First-principles data

[RPBE] Cu/Ru(0001) (single adatom, 3% biaxial compression) (remark: not checked against measurements): adatom migration barrier for hopping in the most favorable direction = 0.086 eV
[DFT-PBEsol] isolated W adatom on W(110) with 0.25 ML of Ru substituted into the surface layer (remark: not checked against measurements; the added element's arrangement is assumed): adatom migration barrier for hopping in the most favorable direction = 1.330 eV